Computed values

Within r2SCAN with HSE06 band edges, the Mg interstitial in m-ZrO2 (using elemental reference phases for the atomic chemical potentials) (remark: a lower state may be missing; not checked against measurements) is found to have a defect formation energy at mid-gap of -0.94 eV and an energetically most favorable charge state, Fermi level halfway between VBM and CBM of 2 e. A substitutional Bi impurity at the C site in 4H-SiC (P6_3mc, no. 186) (Wyckoff 2b, 4 × Si at ⟨d⟩ = 1.88 Å, all Δμ = 0 relative to the elements) was studied in r2SCAN with HSE06 band edges (remark: not converged with the cell's size; not checked against measurements), where its defect formation energy at mid-gap equals 8.90 eV and its energetically most favorable charge state, Fermi level halfway between VBM and CBM equals 1 e. As on Ge's site in diamond-cubic Ge (Fd-3m) (with the pure elements as reservoirs) was studied in rev-vdW-DF2 with HSE06 band edges (remark: an unsure finite-size correction; not checked against measurements), where its defect formation energy at mid-gap equals 0.41 eV and its energetically most favorable charge state, Fermi level halfway between VBM and CBM equals 1 e. Within rev-vdW-DF2 with HSE06 band edges, O on N's site in YAl3N4 (Cm) (an ordered alloy, on the 2a site with 2 Al + 2 Y neighbours at a mean 1.99 Å, with the pure elements as reservoirs) (remark: a lower state may be missing; not checked against measurements) is found to have a defect formation energy at mid-gap of -3.57 eV and an energetically most favorable charge state, Fermi level halfway between VBM and CBM of 1 e. The O interstitial in wurtzite InN (using elemental reference phases for the atomic chemical potentials) was studied in rev-vdW-DF2 with HSE06 band edges (remark: an unsure finite-size correction; a lower state may be missing; not checked against measurements), where its defect formation energy at mid-gap equals 0.30 eV and its energetically most favorable charge state, Fermi level halfway between VBM and CBM equals 1 e. Within rev-vdW-DF2 with HSE06 band edges, the Zn interstitial in C-type Sc2O3 (using elemental reference phases for the atomic chemical potentials) (remark: a lower state may be missing; not checked against measurements) is found to have a defect formation energy at mid-gap of 2.56 eV and an energetically most favorable charge state, Fermi level halfway between VBM and CBM of 2 e. A substitutional Y impurity at the Ga site in zinc blende GaSb (F-43m, no. 216) (using elemental reference phases for the atomic chemical potentials) was studied in r2SCAN+rVV10 with HSE06 band edges (remark: an unsure finite-size correction; not checked against measurements), where its defect formation energy at mid-gap equals -0.10 eV and its energetically most favorable charge state, Fermi level halfway between VBM and CBM equals 0.00 e. A substitutional H impurity at the O site in cuprite (Cu2O) (using elemental reference phases for the atomic chemical potentials) was studied in r2SCAN with HSE06 band edges (remark: not checked against measurements), where its defect formation energy at mid-gap equals 2.82 eV and its energetically most favorable charge state, Fermi level halfway between VBM and CBM equals 1 e. Ge on Al's site in In3AlAs4 (P-43m) (an ordered alloy, with the pure elements as reservoirs) was studied in r2SCAN+rVV10 with HSE06 band edges (remark: not checked against measurements), where its defect formation energy at mid-gap equals 1.25 eV and its energetically most favorable charge state, Fermi level halfway between VBM and CBM equals 1 e. Within rev-vdW-DF2 with HSE06 band edges, the W interstitial in TiZrPb2O6 (R3m, no. 160) (using elemental reference phases for the atomic chemical potentials) (remark: a lower state may be missing; an unsure finite-size correction; not checked against measurements) is found to have a defect formation energy at mid-gap of 1.98 eV and an energetically most favorable charge state, Fermi level halfway between VBM and CBM of 6 e. Within HSE, a substitutional Si impurity at the Sn site in rutile SnO2 (using elemental reference phases for the atomic chemical potentials) (remark: not checked against measurements) is found to have a defect formation energy at mid-gap of -1.64 eV, an energetically most favorable charge state, Fermi level halfway between VBM and CBM of 0.00 e, a formation energy in the +2 charge state with the Fermi level at the valence band maximum of -2.37 eV, a formation energy in the +1 charge state with the Fermi level at the valence band maximum of -2.14 eV and a formation energy in the 0 charge state with the Fermi level at the valence band maximum of -1.64 eV. The Ag interstitial in wurtzite AlN (P6_3mc, no. 186) (using elemental reference phases for the atomic chemical potentials) was studied in HSE (remark: a lower state may be missing; not checked against measurements), where its defect formation energy at mid-gap equals 7.67 eV, its energetically most favorable charge state, Fermi level halfway between VBM and CBM equals 1 e, its formation energy in the +2 charge state with the Fermi level at the valence band maximum equals 4.53 eV, its formation energy in the +1 charge state with the Fermi level at the valence band maximum equals 4.87 eV and its formation energy in the -1 charge state with the Fermi level at the valence band maximum equals 14.76 eV. Within HSE, Co on Al's site in InAl7N8 (Cm) (an ordered alloy, on the 4b site with 4 N neighbours at a mean 1.89 Å, with the pure elements as reservoirs) (remark: a hybrid suits this metal reservoir poorly; not checked against measurements) is found to have a defect formation energy at mid-gap of 3.66 eV, an energetically most favorable charge state, Fermi level halfway between VBM and CBM of -1 e, a formation energy in the +1 charge state with the Fermi level at the valence band maximum of 3.44 eV, a formation energy in the 0 charge state with the Fermi level at the valence band maximum of 3.87 eV and a formation energy in the -1 charge state with the Fermi level at the valence band maximum of 5.94 eV. Within r2SCAN with HSE06 band edges, the F interstitial in diamond (C) (using elemental reference phases for the atomic chemical potentials) (remark: a lower state may be missing; not checked against measurements) is found to have a defect formation energy at mid-gap of 10.67 eV and an energetically most favorable charge state, Fermi level halfway between VBM and CBM of 1 e. Within r2SCAN with HSE06 band edges, a substitutional N impurity at the S site in hawleyite (CdS) (using elemental reference phases for the atomic chemical potentials) (remark: not checked against measurements) is found to have a defect formation energy at mid-gap of 3.85 eV and an energetically most favorable charge state, Fermi level halfway between VBM and CBM of -1 e. A substitutional vanadium impurity at the Ga site in GaInZnO4 (R3m, no. 160) (using elemental reference phases for the atomic chemical potentials) was studied in HSE (remark: a hybrid suits this metal reservoir poorly; not checked against measurements), where its defect formation energy at mid-gap equals -2.37 eV, its energetically most favorable charge state, Fermi level halfway between VBM and CBM equals 1 e, its formation energy in the +2 charge state with the Fermi level at the valence band maximum equals -5.09 eV, its formation energy in the +1 charge state with the Fermi level at the valence band maximum equals -3.89 eV and its formation energy in the 0 charge state with the Fermi level at the valence band maximum equals -1.55 eV. Within rev-vdW-DF2 with HSE06 band edges, interstitial Ta in WO3 (P21/c) (with the pure elements as reservoirs) (remark: a lower state may be missing; an unsure finite-size correction; not checked against measurements) is found to have a defect formation energy at mid-gap of -9.05 eV and an energetically most favorable charge state, Fermi level halfway between VBM and CBM of 5 e. Within HSE, a substitutional Nb impurity at the Al site in alpha-Al2O3 (R-3c, no. 167) (using elemental reference phases for the atomic chemical potentials) (remark: a hybrid suits this metal reservoir poorly; not checked against measurements) is found to have a defect formation energy at mid-gap of 3.83 eV, an energetically most favorable charge state, Fermi level halfway between VBM and CBM of 1 e, a formation energy in the +2 charge state with the Fermi level at the valence band maximum of -3.80 eV, a formation energy in the +1 charge state with the Fermi level at the valence band maximum of -0.23 eV, a formation energy in the 0 charge state with the Fermi level at the valence band maximum of 4.48 eV and a formation energy in the -1 charge state with the Fermi level at the valence band maximum of 10.64 eV. The Ni interstitial in fluorite CaF2 (using elemental reference phases for the atomic chemical potentials) was studied in rev-vdW-DF2 with HSE06 band edges (remark: a lower state may be missing; not checked against measurements), where its defect formation energy at mid-gap equals 3.85 eV and its energetically most favorable charge state, Fermi level halfway between VBM and CBM equals 1 e. Within r2SCAN+rVV10 with HSE06 band edges, the Mg interstitial in 2H-WS2 (using elemental reference phases for the atomic chemical potentials) (remark: a lower state may be missing; not checked against measurements) is found to have a defect formation energy at mid-gap of 0.43 eV and an energetically most favorable charge state, Fermi level halfway between VBM and CBM of 2 e. The Mg interstitial in B4 ZnO (using elemental reference phases for the atomic chemical potentials) was studied in rev-vdW-DF2 with HSE06 band edges (remark: a lower state may be missing; not checked against measurements), where its defect formation energy at mid-gap equals -1.79 eV and its energetically most favorable charge state, Fermi level halfway between VBM and CBM equals 2 e. Within rev-vdW-DF2 with HSE06 band edges, a substitutional Sn impurity at the Hf site in tetragonal HfO2 (using elemental reference phases for the atomic chemical potentials) (remark: not checked against measurements) is found to have a defect formation energy at mid-gap of 5.94 eV and an energetically most favorable charge state, Fermi level halfway between VBM and CBM of 0.00 e. The W interstitial in rhombohedral YOF (using elemental reference phases for the atomic chemical potentials) was studied in r2SCAN with HSE06 band edges (remark: a lower state may be missing; not checked against measurements), where its defect formation energy at mid-gap equals 5.43 eV and its energetically most favorable charge state, Fermi level halfway between VBM and CBM equals 2 e. Within r2SCAN+rVV10 with HSE06 band edges, the Mn interstitial in cubic InAs (F-43m, no. 216) (using elemental reference phases for the atomic chemical potentials) (remark: a lower state may be missing; not checked against measurements) is found to have a defect formation energy at mid-gap of 0.04 eV and an energetically most favorable charge state, Fermi level halfway between VBM and CBM of 2 e. The Ni interstitial in cadmoselite (CdSe) (using elemental reference phases for the atomic chemical potentials) was studied in r2SCAN+rVV10 with HSE06 band edges (remark: a lower state may be missing; not checked against measurements), where its defect formation energy at mid-gap equals 1.24 eV and its energetically most favorable charge state, Fermi level halfway between VBM and CBM equals 1 e. Within r2SCAN+rVV10 with HSE06 band edges, the W interstitial in h-BN (P6_3/mmc, no. 194) (using elemental reference phases for the atomic chemical potentials) (remark: a lower state may be missing; not checked against measurements) is found to have a defect formation energy at mid-gap of 6.50 eV and an energetically most favorable charge state, Fermi level halfway between VBM and CBM of 0.00 e. Within HSE, La on Ga's site in alpha-Ga2O3 (R-3c) (with the pure elements as reservoirs) (remark: a hybrid suits this metal reservoir poorly; not checked against measurements) is found to have a defect formation energy at mid-gap of -1.58 eV, an energetically most favorable charge state, Fermi level halfway between VBM and CBM of 0.00 e, a formation energy in the +3 charge state with the Fermi level at the valence band maximum of -3.11 eV, a formation energy in the +1 charge state with the Fermi level at the valence band maximum of -2.24 eV and a formation energy in the 0 charge state with the Fermi level at the valence band maximum of -1.58 eV. Within r2SCAN with HSE06 band edges, interstitial Ni in rutile TiO2 (P42/mnm) (with the pure elements as reservoirs) (remark: a lower state may be missing; not checked against measurements) is found to have a defect formation energy at mid-gap of -0.57 eV and an energetically most favorable charge state, Fermi level halfway between VBM and CBM of 2 e. Within r2SCAN with HSE06 band edges, a substitutional Bi impurity at the Zr site in zircon (ZrSiO4) (using elemental reference phases for the atomic chemical potentials) (remark: not checked against measurements) is found to have a defect formation energy at mid-gap of 8.27 eV and an energetically most favorable charge state, Fermi level halfway between VBM and CBM of -1 e. Within rev-vdW-DF2 with HSE06 band edges, Zn on Si's site in zinc-blende GeSi (F-43m) (with the pure elements as reservoirs) (remark: not checked against measurements) is found to have a defect formation energy at mid-gap of 1.09 eV and an energetically most favorable charge state, Fermi level halfway between VBM and CBM of -2 e. A substitutional Li impurity at the Zn site in zinc blende ZnSe (F-43m, no. 216) (using elemental reference phases for the atomic chemical potentials) was studied in rev-vdW-DF2 with HSE06 band edges (remark: not checked against measurements), where its defect formation energy at mid-gap equals -0.48 eV and its energetically most favorable charge state, Fermi level halfway between VBM and CBM equals -1 e. The Si interstitial in zinc blende GaP (F-43m, no. 216) (using elemental reference phases for the atomic chemical potentials) was studied in HSE (remark: a lower state may be missing; not checked against measurements), where its defect formation energy at mid-gap equals 4.72 eV, its energetically most favorable charge state, Fermi level halfway between VBM and CBM equals 2 e and its formation energy in the +2 charge state with the Fermi level at the valence band maximum equals 2.46 eV.